* MgCu2-type YPt2: r2SCAN+rVV10 hyperbolic window width ΔE 0.00 eV, CIELAB chroma C*ab 5, CIELAB lightness 83, red–green coordinate a* -5, colour coordinate b* 0.00, plasma energy (minimum over polarisation directions) 3.75 eV
* intermetallic SrTl4 in I4/m: DFT (r2SCAN) hyperbolic window width ΔE 0.00 eV, CIELAB chroma C*ab 4, CIELAB lightness 87, red–green coordinate a* 1, colour coordinate b* -4, plasma energy (minimum over polarisation directions) 5.16 eV